First-principles data

When La2Ag4MgIn (P4/mmm) is calculated with r2SCAN, the lattice constant a is 5.076 Å, the lattice constant c is 7.306 Å, the density is 7.485 g/cm³ and the mean distance to the nearest neighbour is 3.119 Å.

When Ni$_3$Sn$_2$Sb$_2$ (#12) is calculated with optB88-vdW, the density of states within about 0.2 eV of the Fermi level is 0.427 states/eV per atom.